First-principles data

* Se2S [P1]: r2SCAN+rVV10 conduction-band effective mass at 9° from [1−10] 0.83 m_0, conduction-band effective mass at 5° from [110] 1.4 m_0, effective electron mass at 9° to the ab-plane normal 5.2 m_0